{"compound": "surface reaction Rh(CH2CHCH2)3_ads → Rh(CH2CHCH2)2(CH2CHCH)_ads + H_ads on Rh(111) with 3.2 × 10¹⁴ cm⁻² of preadsorbed CH2CHCH2", "system": "surface cell area 1.57 nm²", "method": "optB88-vdW//rev-vdW-DF2", "remark": "the same calculation in rev-vdW-DF2 missed its lab check on clean surfaces' barriers; it binds differently on the clean surface", "TS energy shift, covered minus clean surface, gas-referenced [eV]": 1.15}
{"compound": "the reaction Ru(C6H6)(chd)* → Ru(chd)* + C6H6* on Ru(0001) precovered with 7.5 O per nm²", "system": "1.59 nm² cell, chd: 1,3-cyclohexadiene", "method": "r2SCAN+rVV10//rev-vdW-DF2", "remark": "the same calculation in rev-vdW-DF2 missed its lab check on clean surfaces' barriers; the clean surface's value is doubtful; DFT didn't follow the whole path; the saddle is mainly another motion than the bond's breaking", "TS energy shift, covered minus clean surface, gas-referenced [eV]": 0.51}
{"compound": "the reaction BH3* → BH2* + H* on Mo(110) precovered with 8.9 Cl per nm²", "system": "1.12 nm² cell", "method": "rev-vdW-DF2", "remark": "this method missed its lab check on clean surfaces' barriers", "TS energy shift, covered minus clean surface, gas-referenced [eV]": 1.68}